clean (111) facet of bixbyite-structured Y₂O₃, surface O atom (bonded to 3 Y, and to C of the adsorbate; 0.3 Å below the adsorbate-free surface's top heavy atom) beside intact adsorbed HCOOH, coverage 0.52 per nm²
functional: r2SCAN on r2SCAN+rVV10 geometries
remark: at best metastable, as a reacted form is lower
Bader charge of O (ground state): -1.33 e
Bader charge of O (with the core hole, counting its charge): -0.78 e

one oxygen atom introduced into the amorphous Zr₄₁Si₁₁N₄₈ structure, in one cell, at the most stable site, with nearby atoms Si 1.71, Zr 2.16, Zr 2.17 Å away
functional: DFT (r2SCAN)
remark: a most stable site has a host atom moved to another place, and a lower one may have been missed; a learned potential made the glass
vibrational frequency of O in the fixed host (lowest of three modes): 389 cm⁻¹
vibrational frequency of O in the fixed host (middle of three modes): 436 cm⁻¹
vibrational frequency of O in the fixed host (highest of three modes): 629 cm⁻¹

the second transition state in the aqueous cleavage of the Zn-Te bond of Zn(OH)(H2O)2-TeH (a cluster model of ZnTe) by HBr, 3 further explicit waters, etchant at 1 mol/L, its parts already together, a path on which the metal first binds the new group; at this point: Zn-Te breaks
functional: B3LYP-D4/C-PCM
Zn-Te distance (bond to the leaving group): 3.310 Å
magnitude of the imaginary frequency: 46 cm-1

tetragonal Ru₂Al₃ in I4/mmm, vacancy-mediated migration of scandium, on Al's site, paired with a vacancy of Al
functional: RPBE on r2SCAN geometries
remark: the same calculation in r2SCAN missed its lab check; an upper bound
activation energy of diffusion at a fixed vacancy concentration: 1.06 eV

PH₃/Ni(100), clean surface, coverage 1.04 per nm², reacted: split into P (on Ni) and 3 × H (on Ni), 3 P-H bonds opened
functional: vdW-DF2
remark: the same calculation in r2SCAN+rVV10 missed its lab check; other products may be lower
reactive adsorption energy from the gas (negative if exothermic): -2.31 eV

β-Ga2O3 in C2/m, Ca on Ga's site next to In on Ga's site, charge 0, spin 1/2, on the Ga site with 6 O at a mean 2.00 Å and the Ga site with 6 O at a mean 2.00 Å, about C1 symmetry, nucleus: Ca with 6 O at 2.14 to 2.32 Å, part of the defect, 2.32 Å from the atom with the most spin
functional: r2SCAN on HSE06 geometries
quadrupole coupling eQVzz/h of ⁴³Ca: -3.86 MHz
net spin on the atom (in its Voronoi cell): -0.003 electrons

amorphous In-Ga-Zn-O (In:Ga:Zn = 3:2:1), Zn atom (bonded to 4 O; 3.75 Å from the defect) at interstitial H (charge -1; as H on metal; nearest metals Ga at 1.5 Å, In at 2.3 Å, Ga at 3.4 Å, Ga at 3.7 Å and Zn at 3.8 Å)
functional: LAK on r2SCAN geometries
remark: such values missed their lab check; a learned potential made the glass; usually not the lowest form at this charge; includes a lasting rearrangement of the glass
quadrupole coupling C_Q of ⁶⁷Zn: -16.0 MHz

SiO₂(101) (α-cristobalite, 4.9 single silanols/nm²), band of the O-H stretch of hydrogen-bonded OH bonded to Hf and Si (one mode per cell) at the reacting site before the step O-HfCl3* + iPrOH → O-HfCl2(OiPr)* + HCl (earlier: HfCl4 binds at O-H and loses Cl as HCl), 1.6 nm² cell
functional: DFT (PBEsol)
remark: not checked against measurements
infrared intensity (per cell, field normal to the surface): 4.1 km/mol

Mg-W codoped zincblende AlN with 37.5% and 12.5% of the cations replaced, respectively, stress-free, one quasi-random Al24Mg18W6N48 cell
functional: r2SCAN+rVV10
remark: not checked against measurements
energy relative to the wurtzite phase: 3.1 meV per formula unit

subsurface interstitial S under the Pd(100) surface, 1.6 S atoms/nm², most stable site up to 2.15 Å deep
functional: r2SCAN+rVV10 on rescaled rev-vdW-DF2 geometries
remark: the same calculation in rev-vdW-DF2 missed its lab check on pure metals; a host atom moved far off its site
absorption energy (S taken from gaseous H2S minus H2, negative if exothermic): -0.37 eV
energy relative to S on the surface: 2.28 eV

interstitial Be atom in fluorinated silicate glass (SiOF) containing 7% F, charge +2, mean over cells' lowest sites
functional: DFT (r2SCAN)
remark: this method missed its lab check; the glass is a bond-switching model
distance from Be to its nearest atom: 1.63 Å

amorphous In-Ga-Zn-O (In:Ga:Zn = 1:4:1), O atom (bonded to 3 In and 1 Ga; 3.62 Å from the defect) at an O vacancy (charge 0; the missing O was bonded to 1 In, 2 Ga and 1 Zn; nearest metals Ga at 1.5 Å, Zn at 1.8 Å, In at 2.3 Å, Ga at 2.8 Å and Zn at 3.1 Å)
functional: HSE06 on r2SCAN geometries
remark: such values missed their lab check; a learned potential made the glass
quadrupole coupling C_Q of ¹⁷O: 3.60 MHz